Task: estimate the DFT-HSE06 result for the hydrogen interstitial neighboring germanium incorporated on the aluminum sublattice (H_i–Ge_Al) in aluminum nitride (charge +1, spin 1/2, about Cs symmetry, nucleus: Al with 4 N at 1.88 to 1.90 Å, 3.96 Å from the atom with the most spin) (remark: this charge is never the stable one; the isotropic part lacks core polarization).
Answer: isotropic ²⁷Al HFCC 28.2 MHz and ²⁷Al anisotropic hyperfine constant b (A∥ = a + 2b) 2.83 MHz

Q: What does PBEsol on HSE06 geometries give for silicon incorporated on the aluminum sublattice neighboring hafnium incorporated on the aluminum sublattice (SiAl–HfAl) in α-alumina [R-3c] (charge +1, spin 1/2, about C3 symmetry, nucleus: Al with 6 O at 1.83 to 2.05 Å, 3.37 Å from the atom with the most spin, mean of 3 alike) (remark: this charge is never the stable one; the isotropic part lacks core polarization)?
A: The isotropic ²⁷Al HFCC is 5.46 MHz and the ²⁷Al anisotropic hyperfine constant b (A∥ = a + 2b) is 0.52 MHz.